Computed values

r2SCAN predicts that AuPtHf (P4/mmm) has an electronic DOS at the Fermi energy of 0.34 per eV per atom.

r2SCAN predicts that ZnAgRu (P4/nmm) has an electronic DOS at the Fermi energy of 0.45 per eV per atom.

r2SCAN gives NiYCa (Cmcm) an electronic DOS at the Fermi energy of 0.71 per eV per atom.

r2SCAN gives Pd3LaSb2 (C2/m) an electronic DOS at the Fermi energy of 0.39 per eV per atom.